r2SCAN with HSE06 band edges run on GeS2 [I-42d], S on Ge's site finished: zero-phonon energy for hole capture at a centre of charge -1 = 2.16 eV, lattice relaxation energy for hole capture by the -1 charge state = 0.85 eV, mean phonon energy ħω for hole capture at q = -1 = 21 meV, Huang–Rhys factor (lower bound) for hole capture in the -1 charge state = 40.7, classical energy barrier for hole capture by multiphonon emission at charge -1 = 0.51 eV, peak photon energy emitted if hole capture by the -1 charge state is radiative = 1.32 eV